First-principles data

| compound | theory | total energy per atom referenced to the wurtzite (B4) structure [meV/atom] |
|---|---|---|
| zinc-blende AlSb | SevenNet-0 (machine-learned potential) | -0.28 |